We ran r2SCAN+rVV10 on wurtzite AlN with Y on 8.33% of the cation sites ((0001) film at -2% biaxial strain, one quasi-random Al44Y4N48 cell, uniform polarization reversal through the layered hexagonal structure) and found that its spontaneous polarisation along c, taken as half the switched charge is 137.2 μC cm⁻², its average anion displacement relative to the cations is 1.241 Å and its path-averaged effective charge of an anion is -2.93 e.

When wurtzite ZnS doped with 16.7% Mg on the cation sites (zero stress, single Zn₄₀Mg₈S₄₈ SQS, homogeneous polarization switching via the nonpolar h-BN-like phase) is calculated with r2SCAN+rVV10, the spontaneous polarisation along c, taken as half the switched charge is 62.6 μC cm⁻², the average anion displacement relative to the cations is 1.568 Å and the path-averaged effective charge of an anion is -1.98 e.